Calculations on the (100) face of MnVP2 (Pmn21, No. 31) (d_slab = 9.2 Å) with GGA-PBE (remark: doubtful) yield a work function of 4.3 eV.
Calculations on a neutral Cl-site vacancy (VCl) (3-fold site) in BaCl2 (Pnma, No. 62) (Cl-rich case, periodic cell with 24 atoms) with PBE+D3 (remark: doubtful: it includes the strain energy of another functional's geometry) yield a defect formation energy of 5.8 eV.
With GGA-PBEsol, we obtain for the (100) face of Pd5Cu2 (C2/m, No. 12) (d_slab = 10.9 Å) (remark: doubtful: it includes the strain energy of another functional's geometry) a surface energy of 1.9 J/m2.
With r²SCAN, we obtain for TiVO4 (Cm, No. 8) an energy of formation of -3.0 eV/atom.